Simulation summary

formula & symmetry & functional & result \\
\hline
Hf3B3N & R-3m & DFT-r2SCAN & density 12.21 g/cm^3; signed distance to the hull of all other phases (positive above) 25 meV/atom; crystal binding energy relative to isolated atoms 7.30 eV per atom; density of states at the Fermi level 0.19 per eV per atom \\
Bi4MoTeO12 & P21 & DFT-r2SCAN & density 8.59 g/cm^3; signed distance to the hull of all other phases (positive above) 22 meV/atom; crystal binding energy relative to isolated atoms 4.32 eV per atom \\
AcP & P63/mmc & DFT-r2SCAN & density 6.75 g/cm^3; crystal binding energy relative to isolated atoms 5.10 eV per atom \\
Sr4Ca5MgTe10 & R-3m & DFT-r2SCAN & density 4.54 g/cm^3; signed distance to the hull of all other phases (positive above) 24 meV/atom; crystal binding energy relative to isolated atoms 3.96 eV per atom \\
Sc2InS4 & Fd-3m & DFT-r2SCAN & density 3.49 g/cm^3; signed distance to the hull of all other phases (positive above) 59 meV/atom; crystal binding energy relative to isolated atoms 4.89 eV per atom; density of states at the Fermi level 0.43 per eV per atom \\
Au2InAlTe4 & I222 & DFT-r2SCAN & density 6.71 g/cm^3; signed distance to the hull of all other phases (positive above) 8 meV/atom; crystal binding energy relative to isolated atoms 3.09 eV per atom \\
LiLa2O2(AsO4) & P2/c & DFT-r2SCAN & density 5.41 g/cm^3; signed distance to the hull of all other phases (positive above) 41 meV/atom; crystal binding energy relative to isolated atoms 5.75 eV per atom \\
Zr5Mo & C2/m & DFT-r2SCAN & density 7.04 g/cm^3; signed distance to the hull of all other phases (positive above) 60 meV/atom; crystal binding energy relative to isolated atoms 5.65 eV per atom; density of states at the Fermi level 1.06 per eV per atom \\
CaGa4As4 & P-3m1 & DFT-r2SCAN & density 4.98 g/cm^3; signed distance to the hull of all other phases (positive above) 28 meV/atom; crystal binding energy relative to isolated atoms 3.37 eV per atom \\
Bi4PdTe3 & R3m & r2SCAN+rVV10 & density 8.84 g/cm^3; signed distance to the hull of all other phases (positive above) 90 meV/atom; crystal binding energy relative to isolated atoms 2.93 eV per atom; density of states at the Fermi level 0.028 per eV per atom \\
V4P7 & P-4m2 & DFT-r2SCAN & density 4.66 g/cm^3; signed distance to the hull of all other phases (positive above) 196 meV/atom; crystal binding energy relative to isolated atoms 4.36 eV per atom; density of states at the Fermi level 0.24 per eV per atom \\
Mn2GaCr3Se8 & R-3m & DFT-r2SCAN & density 5.27 g/cm^3; signed distance to the hull of all other phases (positive above) 33 meV/atom; crystal binding energy relative to isolated atoms 3.70 eV per atom \\